DFT results

Q: What does r2SCAN+rVV10 give for a surface Cu atom (bonded to 9 Cu, and to Mo of the adsorbate; 0.1 Å below the adsorbate-free surface's top heavy atom) beside intact adsorbed MoOCl4 on bare Cu(111) slab (coverage 1.14 per nm²) (remark: at best metastable, as a reacted form is lower)?
A: The shortest Cu-Cu bond distance is 2.40 Å, the longest Cu-Cu bond distance is 2.55 Å and the Cu–Mo bond length to the adsorbate is 3.08 Å.